r²SCAN+rVV10 gives LaBiSe (P4/nmm, no. 129) an elongation of the equilibrium crystal shape of 1.11, an ECS flatness of 1, an area-averaged γ of the equilibrium crystal shape (ECS) of 0.71 J/m^2, an energy of formation for a particle 5 nanometres in size of -1.512 eV/atom and a sphericity of the equilibrium crystal shape of 0.94. DFT-r2SCAN predicts that Fe<sub>4</sub>Ni<sub>5</sub>Zn (Pmmm, no. 47) has an elongation of the equilibrium crystal shape of 1.04, an ECS flatness of 1.08, an area-averaged γ of the equilibrium crystal shape (ECS) of 2.20 J/m^2, an energy of formation for a particle 5 nanometres in size of 0.085 eV/atom and a sphericity of the equilibrium crystal shape of 0.93. DFT-r2SCAN predicts that Dy<sub>5</sub>Hg<sub>2</sub>Bi (I4/mcm, no. 140) has an elongation of the equilibrium crystal shape of 1, an ECS flatness of 1.146, a relative area of the most exposed facet family in the Wulff construction of 16 %, an area-averaged γ of the equilibrium crystal shape (ECS) of 1.06 J/m^2, an energy of formation for a particle 5 nanometres in size of -0.394 eV/atom and a sphericity of the equilibrium crystal shape of 0.97. r²SCAN+rVV10 predicts that MgCN<sub>2</sub> (magnesium cyanamide) (R-3m, no. 166) has an elongation of the equilibrium crystal shape of 1.77, an ECS flatness of 1, a relative area of the most exposed facet family in the Wulff construction of 100 %, an area-averaged γ of the equilibrium crystal shape (ECS) of 0.69 J/m^2, an energy of formation for a particle 5 nanometres in size of -0.719 eV/atom and a sphericity of the equilibrium crystal shape of 0.757. DFT-r2SCAN gives Y<sub>2</sub>GeO<sub>5</sub> (yttrium oxyorthogermanate) (C2/c, no. 15) an elongation of the equilibrium crystal shape of 1.159, an ECS flatness of 1.07, a relative area of the most exposed facet family in the Wulff construction of 28 %, an area-averaged γ of the equilibrium crystal shape (ECS) of 1.12 J/m^2, an energy of formation for a particle 5 nanometres in size of -3.046 eV/atom and a sphericity of the equilibrium crystal shape of 0.92. DFT-r2SCAN gives PbSn(BO<sub>3</sub>)<sub>2</sub> (R-3, no. 148) an elongation of the equilibrium crystal shape of 1, an ECS flatness of 1.75, a relative area of the most exposed facet family in the Wulff construction of 38 %, an area-averaged γ of the equilibrium crystal shape (ECS) of 0.67 J/m^2, an energy of formation for a particle 5 nanometres in size of -2.075 eV/atom and a sphericity of the equilibrium crystal shape of 0.878. DFT-r2SCAN predicts that Ni<sub>3</sub>CuGa (Pnma, no. 62) has an elongation of the equilibrium crystal shape of 1.01, an ECS flatness of 1.01, an area-averaged γ of the equilibrium crystal shape (ECS) of 1.894 J/m^2, an energy of formation for a particle 5 nanometres in size of -0.021 eV/atom and a sphericity of the equilibrium crystal shape of 0.92. DFT-r2SCAN predicts that Ta<sub>2</sub>CN (P4/mmm, no. 123) has an elongation of the equilibrium crystal shape of 1.08, an ECS flatness of 1, an area-averaged γ of the equilibrium crystal shape (ECS) of 1.41 J/m^2, an energy of formation for a particle 5 nanometres in size of -0.703 eV/atom and a sphericity of the equilibrium crystal shape of 0.81.